Computed values

[PET-OMat-S (machine-learned potential)] Na3LiAu4Br8 in R-3m: c44 = 1.43 GPa, highest Γ-point phonon frequency of the simulation cell = 238.8 1/cm, ΔE_mix vs. R-3m LiAuBr2 and R-3m NaAuBr2 = 4.413 meV/atom, Poisson's ratio (Voigt–Reuss–Hill average) = 0.396
[SevenNet-l3i5 (machine-learned potential)] MoRuIrO6 in P3m1: c44 = 116.5 GPa, Poisson's ratio (Voigt–Reuss–Hill average) = 0.379, speed of sound (longitudinal, polycrystalline) = 6.728 km s⁻¹, polycrystalline transverse sound velocity = 2.973 km s⁻¹, elastic-constant Debye temperature TD = 464.2 K
[PET-OMat-S (machine-learned potential)] W4C3 in R-3m: c44 = 163.2 GPa, Poisson's ratio (Voigt–Reuss–Hill average) = 0.294, speed of sound (longitudinal, polycrystalline) = 5.746 km s⁻¹, polycrystalline transverse sound velocity = 3.103 km s⁻¹, elastic-constant Debye temperature TD = 457.7 K
[PET-MAD-S 1.6 (machine-learned potential)] BaPbF6 in R-3: c44 = 14.61 GPa, Poisson's ratio (Voigt–Reuss–Hill average) = 0.267, speed of sound (longitudinal, polycrystalline) = 3.385 km s⁻¹, polycrystalline transverse sound velocity = 1.909 km s⁻¹, elastic-constant Debye temperature TD = 255.8 K